{"formula": "ordered NbSe₁.₅Te₀.₅", "sg": "P6̄m2", "xc": "rVV10", "formation energy per atom [eV/atom]": -0.7}